Relaxed structures from a DFT study of Sb on Al's site at the intrinsic stacking fault on (111) in AlN (F-43m)

They can include metastable forms, forms that only their symmetry keeps from distorting, and reference structures, such as a clean host or a free molecule. Many lattices were held, and may come from another functional. Learned potentials proposed many of the starting structures, and made any amorphous part.

A periodic cell with the fault and a point defect at one site (131 Al, 132 N and 1 Sb atoms), relaxed in r2SCAN:
264
Lattice="9.2651 -5.3492 0 0 10.6984 0 0 0 27.6933" pbc="T T T"
Al 4.632 -2.674 0.012
Al 7.721 -2.674 0.012
Al 0.001 0 0.01
Al 3.089 0 0.01
Al 6.177 0.001 0.012
Al 1.545 2.674 0.01
Al 4.635 2.675 0.012
Al 7.723 2.675 0.012
Al 0 5.348 0.012
Al 3.09 5.348 0.012
Al 6.178 5.35 0.012
Al 1.545 8.022 0.012
N 4.632 -2.675 1.905
N 7.72 -2.674 1.905
N 0.001 0 1.902
N 3.088 0 1.902
N 6.177 0.001 1.905
N 1.545 2.674 1.902
N 4.635 2.676 1.905
N 7.723 2.675 1.905
N 0 5.348 1.905
N 3.09 5.348 1.905
N 6.178 5.35 1.905
N 1.545 8.022 1.905
Al 6.176 -3.565 2.526
Al 1.545 -0.892 2.521
Al 4.632 -0.891 2.522
Al 7.72 -0.891 2.526
Al 0 1.783 2.521
Al 3.09 1.783 2.521
Al 6.179 1.784 2.526
Al 1.545 4.456 2.522
Al 4.635 4.459 2.526
Al 7.723 4.458 2.522
Al 0.001 7.13 2.526
Al 3.089 7.13 2.526
N 6.174 -3.564 4.42
N 1.545 -0.893 4.414
N 4.63 -0.89 4.415
N 7.718 -0.89 4.42
N -0.001 1.784 4.414
N 3.09 1.784 4.414
N 6.18 1.785 4.42
N 1.545 4.454 4.414
N 4.636 4.459 4.42
N 7.725 4.46 4.414
N 0.001 7.129 4.42
N 3.089 7.129 4.42
Al 7.72 -4.456 5.034
Al 6.171 -1.78 5.038
Al 9.263 -1.783 5.034
Al 1.545 0.892 5.029
Al 4.635 0.893 5.034
Al 7.721 0.891 5.046
Al 3.091 3.567 5.034
Al 6.183 3.57 5.038
Al 1.545 6.234 5.038
Al 4.633 6.241 5.046
Al 0.001 8.913 5.034
Al 3.088 8.913 5.034
N 7.719 -4.453 6.927
N 6.164 -1.776 6.93
N 9.261 -1.783 6.927
N 1.544 0.892 6.922
N 4.635 0.896 6.927
N 7.721 0.891 6.944
N 3.094 3.566 6.927
N 6.19 3.574 6.93
N 1.545 6.226 6.93
N 4.633 6.241 6.944
N 0.003 8.911 6.927
N 3.086 8.911 6.927
Al 7.707 -2.666 7.538
Al 3.092 -0.002 7.534
Al 1.545 2.678 7.534
Al 4.647 2.683 7.538
Al 9.262 5.347 7.534
Al 1.545 8.007 7.538
Al 6.173 0.004 7.563
Al 7.727 2.676 7.563
Al -0.001 5.344 7.563
Al 3.09 5.344 7.563
Al 6.181 5.353 7.563
Al 4.628 8.025 7.563
N 7.694 -2.659 9.422
N 0 0 9.428
N 3.089 0 9.428
N 1.544 2.675 9.428
N 4.66 2.69 9.422
N 1.545 7.992 9.422
N 6.169 0.007 9.462
N 9.263 -0.011 9.462
N 7.732 2.678 9.462
N 3.091 5.338 9.462
N 6.185 5.356 9.462
N 4.622 8.028 9.462
Al 9.241 -3.552 9.993
Al 3.113 1.797 9.992
Al 1.544 9.778 9.992
Al 6.17 -3.558 10.083
Al 4.626 -0.887 10.086
Al 7.711 -0.889 10.083
Al 6.184 1.791 10.083
Al 1.544 4.449 10.086
Al 4.644 4.46 10.083
Al 7.728 4.462 10.086
Al 0.004 7.122 10.083
Al 3.085 7.122 10.083
N 9.142 -3.495 11.855
N 3.212 1.855 11.855
N 1.544 9.664 11.855
N 6.157 -3.553 11.982
N 4.618 -0.883 11.988
N 7.7 -0.881 11.982
N 6.197 1.796 11.982
N 1.544 4.441 11.988
N 4.654 4.468 11.982
N 7.736 4.466 11.988
N 0.002 7.108 11.982
N 3.087 7.108 11.982
Al 6.164 -1.776 12.626
Al 9.238 -1.752 12.62
Al 4.673 0.899 12.62
Al 7.721 0.891 12.621
Al 9.252 3.527 12.62
Al 3.116 3.598 12.62
Al 6.19 3.573 12.626
Al 1.545 6.226 12.626
Al 4.633 6.241 12.621
Al 7.681 6.249 12.62
Al 3.102 8.876 12.62
Sb 1.544 0.891 12.716
N 7.735 -4.444 14.505
N 6.165 -1.776 14.51
N 9.26 -1.802 14.505
N 4.619 0.905 14.505
N 7.721 0.892 14.502
N 3.094 3.547 14.505
N 6.189 3.573 14.51
N 1.545 6.227 14.51
N 4.633 6.241 14.502
N 0.019 8.92 14.505
N 3.07 8.92 14.505
Al 6.173 -3.562 15.139
Al 4.617 -0.882 15.144
Al 7.716 -0.89 15.139
Al 6.181 1.787 15.139
Al 1.545 4.439 15.144
Al 4.638 4.459 15.139
Al 7.737 4.467 15.144
Al 0.002 7.127 15.139
Al 3.088 7.127 15.139
Al 9.225 -3.543 15.279
N 1.545 0.892 15.276
Al 3.129 1.806 15.279
Al 1.545 9.761 15.279
N 4.626 -0.888 17.03
N 7.712 -0.879 17.019
N 6.193 1.785 17.019
N 9.259 1.768 17.019
N 1.544 4.45 17.03
N 4.642 4.471 17.019
N 7.728 4.462 17.03
N 3.095 7.118 17.019
N 6.161 7.134 17.019
N 9.165 -3.508 17.137
N 3.189 1.841 17.137
N 1.544 9.691 17.136
Al 1.545 0.891 17.46
Al 6.177 -1.783 17.643
Al 7.721 0.892 17.648
Al 6.178 3.566 17.643
Al 1.544 6.24 17.643
Al 4.633 6.241 17.648
Al 9.247 -1.756 17.691
Al 4.665 0.894 17.691
Al 9.251 3.537 17.691
Al 3.107 3.593 17.691
Al 7.689 6.243 17.691
Al 3.103 8.886 17.691
N 6.184 -1.787 19.538
N 1.545 0.891 19.483
N 7.721 0.892 19.542
N 6.17 3.562 19.538
N 1.545 6.249 19.538
N 4.633 6.241 19.542
N 4.651 0.883 19.57
N -0.001 3.586 19.57
N 3.09 3.586 19.57
N 9.249 3.555 19.57
N 7.703 6.232 19.57
N 3.105 8.904 19.57
Al 0.014 0.008 20.146
Al 3.075 0.008 20.146
Al 1.545 2.658 20.146
Al 4.644 -2.678 20.179
Al 7.726 -2.677 20.174
Al 6.185 -0.008 20.179
Al 4.629 2.672 20.174
Al 7.71 2.671 20.18
Al 6.169 5.341 20.18
Al 0.003 5.36 20.18
Al 3.086 5.36 20.18
Al 1.545 8.029 20.174
N 4.638 -2.677 22.068
N 7.721 -2.675 22.066
N 0.003 0.001 22.051
N 3.086 0.001 22.051
N 6.182 -0.004 22.068
N 1.545 2.672 22.051
N 4.633 2.674 22.066
N 7.716 2.672 22.068
N 6.173 5.346 22.068
N 0.001 5.355 22.068
N 3.088 5.355 22.068
N 1.545 8.024 22.066
Al 6.18 -3.568 22.687
Al 1.545 -0.888 22.677
Al 4.63 -0.89 22.679
Al 7.725 -0.893 22.687
Al 0.004 1.781 22.677
Al 3.086 1.781 22.677
Al 6.175 1.781 22.687
Al 1.545 4.454 22.679
Al 4.63 4.456 22.687
Al 7.725 4.46 22.679
Al 0 7.136 22.687
Al 3.089 7.136 22.687
N 6.178 -3.567 24.578
N 1.545 -0.891 24.572
N 4.632 -0.891 24.573
N 7.722 -0.892 24.578
N 0.001 1.783 24.572
N 3.089 1.783 24.572
N 6.177 1.783 24.578
N 1.545 4.456 24.573
N 4.633 4.457 24.578
N 7.723 4.459 24.573
N 0.001 7.133 24.578
N 3.089 7.133 24.578
Al 7.723 -4.457 25.194
Al 3.088 -1.782 25.194
Al 6.176 -1.782 25.194
Al 1.545 0.891 25.191
Al 4.632 0.892 25.194
Al 7.722 0.891 25.196
Al 0.001 3.565 25.194
Al 3.089 3.565 25.194
Al 6.179 3.567 25.194
Al 1.545 6.239 25.194
Al 4.633 6.241 25.196
Al 0.002 8.916 25.194
N 7.722 -4.457 27.086
N 3.088 -1.783 27.086
N 6.176 -1.782 27.087
N 1.545 0.891 27.084
N 4.633 0.892 27.086
N 7.722 0.891 27.088
N 0.001 3.565 27.086
N 3.089 3.565 27.086
N 6.179 3.567 27.087
N 1.545 6.239 27.087
N 4.633 6.241 27.088
N 0.002 8.915 27.086

A periodic cell with the fault and a point defect at one site (131 Al, 132 N and 1 Sb atoms), relaxed in r2SCAN:
264
Lattice="9.2651 -5.3492 0 0 10.6984 0 0 0 27.6933" pbc="T T T"
Al 7.72 -2.679 0.014
Al 3.087 -0.004 0.013
Al 6.177 -0.003 0.015
Al 1.544 2.67 0.013
Al 4.633 2.671 0.017
Al 7.721 2.67 0.016
Al 0 5.345 0.015
Al 3.089 5.345 0.015
Al 6.176 5.345 0.016
Al 1.544 8.019 0.015
Al 4.632 8.02 0.014
Al -0.001 10.694 0.014
N 7.715 -2.679 1.905
N 3.082 -0.005 1.903
N 6.172 -0.004 1.906
N 9.261 -0.006 1.905
N 1.539 2.667 1.903
N 4.629 2.67 1.908
N 7.717 2.669 1.906
N 3.085 5.343 1.906
N 6.172 5.344 1.906
N 9.259 5.343 1.904
N 1.54 8.017 1.905
N 4.628 8.019 1.905
Al 9.259 -3.572 2.527
Al 4.626 -0.895 2.525
Al 7.716 -0.896 2.529
Al 3.083 1.778 2.528
Al 6.172 1.778 2.533
Al 9.26 1.777 2.53
Al 1.54 4.45 2.526
Al 4.628 4.453 2.534
Al 7.714 4.452 2.53
Al 3.084 7.126 2.529
Al 6.171 7.127 2.53
Al 1.538 9.801 2.527
N 9.253 -3.574 4.417
N 4.618 -0.894 4.414
N 7.71 -0.897 4.42
N 3.079 1.776 4.419
N 6.169 1.778 4.426
N 9.256 1.774 4.421
N 1.536 4.445 4.415
N 7.708 4.449 4.421
N 4.625 4.452 4.426
N 3.079 7.124 4.42
N 6.165 7.127 4.421
N 1.532 9.799 4.417
Al 6.159 -1.784 5.038
Al 9.254 -1.791 5.04
Al 1.533 0.884 5.039
Al 4.623 0.887 5.045
Al 3.081 3.558 5.045
Al 9.253 3.558 5.042
Al 1.535 6.225 5.038
Al 7.708 6.232 5.042
Al 3.077 8.909 5.04
Al 7.712 0.884 5.052
Al 6.167 3.559 5.056
Al 4.623 6.235 5.052
N 6.145 -1.779 6.923
N 9.248 -1.795 6.93
N 1.53 0.884 6.93
N 4.621 0.89 6.935
N 7.709 0.882 6.946
N 3.081 3.558 6.936
N 9.248 3.555 6.933
N 1.531 6.211 6.924
N 4.619 6.235 6.946
N 7.704 6.232 6.933
N 3.07 8.906 6.93
N 6.163 3.558 6.952
Al 7.684 -2.673 7.53
Al 3.079 -0.006 7.546
Al 1.535 2.67 7.547
Al 1.527 7.991 7.531
Al 6.159 -0.004 7.568
Al 9.252 -0.016 7.568
Al 4.617 2.666 7.574
Al 7.708 2.665 7.574
Al 3.077 5.337 7.568
Al 6.162 5.344 7.574
Al 9.25 5.34 7.551
Al 4.612 8.02 7.568
N 7.654 -2.66 9.4
N 3.081 -0.007 9.434
N 1.533 2.673 9.435
N 1.522 7.96 9.401
N 6.153 0.002 9.462
N 9.247 -0.022 9.465
N 4.605 2.66 9.478
N 7.706 2.666 9.47
N 3.078 5.329 9.462
N 6.161 5.342 9.47
N 9.26 5.347 9.451
N 4.604 8.021 9.465
Al 9.211 -3.524 9.983
Al 1.553 9.74 9.983
Al 4.615 -0.896 10.092
Al 7.693 -0.897 10.089
Al 3.052 1.763 10.069
Al 6.157 1.778 10.1
Al 9.25 1.763 10.089
Al 1.531 4.446 10.092
Al 4.619 4.445 10.1
Al 7.712 4.453 10.09
Al 3.069 7.112 10.089
Al 6.151 7.131 10.089
N 9.073 -3.331 11.802
N 1.651 9.525 11.802
N 4.638 -0.893 11.993
N 7.672 -0.835 11.988
N 3.031 1.751 12.007
N 6.143 1.793 11.998
N 9.251 1.768 11.991
N 4.624 4.425 11.998
N 1.545 4.465 11.994
N 7.719 4.457 11.979
N 3.112 7.063 11.988
N 6.156 7.129 11.991
Al 7.724 -4.439 12.61
Al 6.178 -1.782 12.622
Al 9.222 -1.685 12.6
Al 4.624 0.875 12.642
Al 7.696 0.918 12.624
Al 3.07 3.568 12.642
Al 6.179 3.568 12.624
Al 1.545 6.242 12.622
Al 4.643 6.207 12.624
Al 3.152 8.83 12.6
Al 0.017 8.91 12.61
Sb 1.281 0.74 12.712
N 7.746 -4.429 14.516
N 3.101 -1.777 14.498
N 6.186 -1.772 14.512
N 4.653 0.906 14.525
N 7.736 0.904 14.511
N 0.013 3.572 14.498
N 3.112 3.576 14.525
N 6.203 3.581 14.513
N 1.559 6.243 14.512
N 4.652 6.247 14.511
N 0.038 8.922 14.516
N 1.626 0.938 14.853
Al 6.191 -3.554 15.132
Al 4.644 -0.881 15.137
Al 7.731 -0.88 15.13
Al 6.204 1.797 15.137
Al 1.559 4.461 15.137
Al 4.658 4.473 15.137
Al 7.753 4.476 15.127
Al 0.018 7.138 15.132
Al 3.104 7.134 15.13
Al -0.001 1.818 15.214
Al 3.172 1.831 15.234
Al 1.575 9.787 15.214
N 6.192 -3.556 17.019
N 4.648 -0.88 17.025
N 7.739 -0.881 17.017
N 6.203 1.793 17.022
N 1.563 4.463 17.025
N 4.656 4.473 17.022
N 7.745 4.47 17.018
N 0.018 7.138 17.019
N 3.108 7.14 17.017
N 9.264 -3.541 17.077
N 3.152 1.818 17.1
N 1.567 9.791 17.077
Al 6.196 -1.775 17.638
Al 1.575 0.907 17.63
Al 7.742 0.9 17.639
Al 6.198 3.577 17.637
Al 1.563 6.25 17.638
Al 4.652 6.253 17.639
Al 7.729 -4.45 17.656
Al 3.115 -1.784 17.663
Al 4.672 0.899 17.671
Al 0.014 3.587 17.663
Al 3.116 3.594 17.671
Al 0.012 8.916 17.656
N 7.731 -4.455 19.544
N 3.11 -1.78 19.549
N 6.196 -1.778 19.533
N 1.562 0.899 19.536
N 7.738 0.897 19.533
N 0.016 3.579 19.548
N 6.19 3.571 19.532
N 4.648 6.249 19.534
N 1.56 6.251 19.533
N 0.009 8.918 19.544
N 4.658 0.892 19.556
N 3.104 3.584 19.556
Al 4.653 -2.67 20.167
Al 7.737 -2.671 20.165
Al 0.017 0.007 20.161
Al 3.104 0.007 20.167
Al 6.199 0.001 20.17
Al 1.56 2.68 20.167
Al 4.647 2.68 20.168
Al 7.731 2.679 20.164
Al 0.017 5.36 20.167
Al 3.103 5.363 20.17
Al 6.188 5.352 20.164
Al 1.559 8.032 20.165
N 4.646 -2.672 22.057
N 7.733 -2.673 22.056
N 0.011 0.002 22.055
N 3.1 0.003 22.058
N 6.192 0 22.059
N 1.555 2.677 22.058
N 4.644 2.677 22.059
N 7.73 2.676 22.055
N 0.012 5.354 22.057
N 3.099 5.356 22.06
N 6.186 5.35 22.055
N 1.555 8.027 22.056
Al 6.188 -3.565 22.681
Al 1.554 -0.888 22.681
Al 4.644 -0.889 22.681
Al 7.734 -0.89 22.682
Al 0.011 1.784 22.68
Al 3.099 1.785 22.682
Al 6.187 1.784 22.682
Al 1.555 4.461 22.681
Al 4.642 4.46 22.682
Al 7.731 4.46 22.679
Al 0.01 7.136 22.681
Al 3.099 7.138 22.682
N 6.183 -3.567 24.571
N 1.55 -0.892 24.571
N 4.639 -0.892 24.572
N 7.728 -0.893 24.572
N 0.006 1.782 24.571
N 3.094 1.782 24.572
N 6.183 1.782 24.572
N 1.55 4.457 24.572
N 4.638 4.457 24.572
N 7.726 4.457 24.57
N 0.006 7.132 24.571
N 3.094 7.133 24.572
Al 7.726 -4.459 25.194
Al 3.094 -1.783 25.195
Al 6.182 -1.784 25.195
Al 1.549 0.89 25.194
Al 4.638 0.891 25.195
Al 7.727 0.89 25.195
Al 0.006 3.564 25.195
Al 3.094 3.565 25.195
Al 6.182 3.565 25.195
Al 1.55 6.24 25.195
Al 4.638 6.24 25.195
Al 0.005 8.915 25.195
N 6.177 -1.786 27.085
N 1.544 0.887 27.083
N 4.633 0.888 27.085
N 7.722 0.888 27.085
N 0 3.562 27.085
N 3.089 3.562 27.085
N 6.177 3.562 27.085
N 1.545 6.237 27.085
N 4.633 6.237 27.085
N 7.721 6.237 27.084
N 0 8.911 27.085
N 3.089 8.912 27.084

A periodic cell with the fault and a point defect at one site (131 Al, 132 N and 1 Sb atoms), relaxed in r2SCAN:
264
Lattice="9.2651 -5.3492 0 0 10.6984 0 0 0 27.6933" pbc="T T T"
Al 4.634 -2.675 0.018
Al 7.722 -2.675 0.018
Al 0.002 -0.001 0.017
Al 3.09 -0.001 0.018
Al 6.178 -0.001 0.018
Al 1.546 2.674 0.018
Al 4.634 2.674 0.018
Al 7.723 2.674 0.018
Al 0.001 5.348 0.018
Al 3.09 5.348 0.018
Al 6.178 5.349 0.018
Al 1.546 8.023 0.018
N 4.633 -2.675 1.91
N 7.722 -2.675 1.91
N 0.001 -0.001 1.909
N 3.089 -0.001 1.909
N 6.177 0 1.91
N 1.545 2.674 1.909
N 4.633 2.674 1.911
N 7.722 2.674 1.91
N 0.001 5.348 1.91
N 3.089 5.348 1.91
N 6.178 5.349 1.91
N 1.545 8.023 1.91
Al 6.177 -3.566 2.539
Al 1.545 -0.892 2.538
Al 4.633 -0.892 2.538
Al 7.721 -0.892 2.539
Al 0.001 1.782 2.538
Al 3.089 1.782 2.539
Al 6.178 1.783 2.539
Al 1.545 4.457 2.538
Al 4.634 4.457 2.539
Al 7.722 4.457 2.538
Al 0.001 7.131 2.539
Al 3.089 7.131 2.539
N 6.176 -3.566 4.431
N 1.544 -0.891 4.43
N 4.632 -0.891 4.429
N 7.72 -0.892 4.431
N 0.001 1.782 4.43
N 3.088 1.782 4.43
N 6.178 1.783 4.431
N 1.544 4.456 4.43
N 4.634 4.458 4.431
N 7.722 4.458 4.43
N 0 7.131 4.431
N 3.088 7.13 4.431
Al 7.721 -4.457 5.057
Al 6.175 -1.783 5.059
Al 1.545 0.891 5.061
Al 4.633 0.892 5.057
Al 7.721 0.891 5.061
Al -0.001 3.565 5.057
Al 3.09 3.565 5.057
Al 6.179 3.567 5.059
Al 1.544 6.238 5.059
Al 4.633 6.24 5.061
Al 0.001 8.914 5.057
Al 3.088 8.914 5.057
N 7.72 -4.455 6.947
N 6.173 -1.781 6.95
N 9.263 -1.784 6.947
N 4.634 0.894 6.947
N 3.091 3.566 6.947
N 0.002 8.913 6.947
N 3.087 8.912 6.947
N 1.544 0.891 6.956
N 7.721 0.891 6.954
N 6.181 3.568 6.95
N 1.544 6.236 6.95
N 4.633 6.24 6.954
Al 4.63 -2.673 7.579
Al 7.718 -2.673 7.575
Al 3.094 -0.004 7.575
Al 6.174 0.001 7.579
Al 1.544 2.681 7.575
Al 4.636 2.676 7.575
Al 7.723 2.676 7.579
Al 0 5.346 7.579
Al 3.088 5.346 7.579
Al 9.26 5.346 7.575
Al 6.18 5.35 7.579
Al 1.544 8.02 7.575
N 7.716 -2.672 9.463
N 3.113 -0.014 9.463
N 6.176 0.002 9.474
N 9.264 -0.002 9.474
N 1.545 2.702 9.463
N 4.639 2.678 9.463
N 7.724 2.674 9.474
N 3.091 5.347 9.474
N 9.242 5.335 9.463
N 6.178 5.352 9.474
N 1.545 8.017 9.463
N 4.63 8.023 9.474
Al 6.174 -3.564 10.096
Al 1.545 -0.886 10.095
Al 4.639 -0.896 10.099
Al 7.717 -0.89 10.096
Al 0.006 1.78 10.095
Al 3.084 1.78 10.095
Al 6.181 1.785 10.096
Al 1.545 4.465 10.099
Al 4.637 4.459 10.096
Al 7.715 4.454 10.099
Al 0.001 7.127 10.096
Al 3.088 7.128 10.096
N 8.997 -3.411 12.023
N 4.624 -0.886 12.008
N 7.684 -0.855 11.992
N 9.253 1.731 11.992
N 6.229 1.798 11.992
N 3.359 1.938 12.023
N 1.545 4.446 12.008
N 4.672 4.494 11.992
N 7.732 4.463 12.008
N 3.102 7.08 11.992
N 6.127 7.147 11.992
N 1.546 9.495 12.023
Sb 1.545 0.891 12.251
Al 6.177 -1.783 12.623
Al 9.215 -1.697 12.648
Al 4.734 0.892 12.649
Al 7.722 0.891 12.626
Al 9.218 3.479 12.649
Al 6.179 3.566 12.623
Al 3.141 3.652 12.649
Al 1.545 6.24 12.623
Al 4.634 6.24 12.626
Al 7.622 6.242 12.648
Al 3.139 8.828 12.649
N 1.546 0.891 14.409
N 6.183 -1.786 14.513
N 4.654 0.883 14.524
N 7.723 0.891 14.517
N 0 3.586 14.524
N 3.093 3.586 14.524
N 6.175 3.563 14.513
N 9.25 3.553 14.524
N 1.546 6.245 14.513
N 4.635 6.24 14.517
N 7.704 6.232 14.523
N 3.107 8.902 14.524
Al 6.171 -3.563 15.14
Al 9.251 -3.558 15.089
Al 4.643 -0.897 15.137
Al 7.716 -0.887 15.14
Al 3.107 1.792 15.09
Al 6.187 1.786 15.14
Al 1.546 4.467 15.137
Al 4.642 4.462 15.141
Al 7.715 4.452 15.137
Al 0.001 7.123 15.141
Al 3.092 7.123 15.141
Al 1.546 9.788 15.09
N 6.178 -3.565 17.02
N 1.547 -0.885 16.981
N 4.637 -0.893 17.017
N 7.721 -0.892 17.02
N 0.01 1.778 16.98
N 3.085 1.778 16.981
N 6.181 1.784 17.02
N 1.547 4.458 17.017
N 4.638 4.457 17.02
N 7.722 4.456 17.017
N 0.004 7.129 17.02
N 3.09 7.129 17.02
Al 7.727 -4.457 17.622
Al 3.089 -1.782 17.623
Al 6.178 -1.783 17.638
Al 1.547 0.891 17.618
Al 4.632 0.891 17.623
Al 7.724 0.891 17.638
Al 0.003 3.562 17.622
Al 3.09 3.562 17.623
Al 6.181 3.566 17.638
Al 1.547 6.238 17.638
Al 4.635 6.24 17.638
Al 0.005 8.917 17.623
N 7.727 -4.456 19.517
N 3.088 -1.783 19.517
N 6.178 -1.783 19.528
N 1.548 0.89 19.51
N 4.633 0.893 19.517
N 7.724 0.891 19.527
N 0.003 3.561 19.517
N 3.092 3.561 19.517
N 6.182 3.566 19.528
N 1.547 6.237 19.528
N 4.635 6.239 19.527
N 0.007 8.916 19.517
Al 0.004 0 20.146
Al 3.091 -0.001 20.146
Al 1.547 2.672 20.146
Al 4.633 -2.675 20.151
Al 7.723 -2.675 20.15
Al 6.177 0.001 20.151
Al 4.636 2.674 20.15
Al 7.727 2.675 20.151
Al 0.002 5.345 20.151
Al 3.092 5.345 20.151
Al 6.182 5.35 20.151
Al 1.547 8.022 20.15
N 4.634 -2.676 22.043
N 7.724 -2.676 22.042
N 0.005 -0.001 22.039
N 3.091 -0.001 22.039
N 6.178 0 22.043
N 1.548 2.672 22.039
N 4.637 2.674 22.042
N 7.726 2.674 22.043
N 0.003 5.346 22.043
N 3.092 5.346 22.043
N 6.182 5.349 22.043
N 1.547 8.022 22.042
Al 6.179 -3.566 22.672
Al 1.548 -0.893 22.67
Al 4.635 -0.892 22.671
Al 7.723 -0.893 22.672
Al 0.003 1.782 22.67
Al 3.092 1.782 22.67
Al 6.181 1.783 22.672
Al 1.547 4.455 22.671
Al 4.637 4.457 22.672
Al 7.726 4.457 22.671
Al 0.004 7.129 22.672
Al 3.091 7.129 22.672
N 6.179 -3.567 24.564
N 1.547 -0.893 24.562
N 4.634 -0.892 24.564
N 7.723 -0.893 24.564
N 0.003 1.782 24.562
N 3.091 1.782 24.562
N 6.18 1.783 24.564
N 1.547 4.456 24.563
N 4.636 4.457 24.564
N 7.724 4.457 24.563
N 0.003 7.131 24.564
N 3.091 7.13 24.564
Al 7.724 -4.458 25.192
Al 3.091 -1.785 25.192
Al 6.179 -1.784 25.192
Al 1.547 0.89 25.191
Al 4.635 0.891 25.192
Al 7.724 0.89 25.192
Al 0.002 3.565 25.191
Al 3.092 3.565 25.192
Al 6.18 3.566 25.192
Al 1.547 6.239 25.192
Al 4.635 6.24 25.192
Al 0.003 8.914 25.191
N 7.723 -4.458 27.083
N 3.089 -1.784 27.083
N 6.178 -1.784 27.084
N 1.546 0.891 27.082
N 4.634 0.891 27.083
N 7.722 0.891 27.083
N 0.001 3.565 27.083
N 3.09 3.565 27.083
N 6.179 3.566 27.084
N 1.545 6.239 27.084
N 4.634 6.24 27.084
N 0.002 8.914 27.083
